Computed values

1. Ni2RhTa (space group P4/mmm, tetragonal): r2SCAN atomic volume 12.9 Å³/atom
2. AuCo2Zr3 (space group P4/mmm, tetragonal): EAM (force field) atomic volume 17.9 Å³/atom
3. MoCo2Pt (space group I-4m2): PBEsol atomic volume 12.6 Å³/atom
4. AlMg3Zn (space group C2/m, monoclinic): PBEsol atomic volume 19.8 Å³/atom
5. BiCaCu (space group P4/nmm, tetragonal): LDA atomic volume 22.8 Å³/atom
6. Ga2In4Se3Te3 (space group Cm, monoclinic): HSE06+D3 atomic volume 31.2 Å³/atom
7. tetragonal double perovskite barium yttrium tantalate: PBEsol atomic volume 14.8 Å³/atom
8. AuS2Sb (space group P-1, triclinic): PET-MAD-S 1.6 (machine-learned potential) atomic volume 27.3 Å³/atom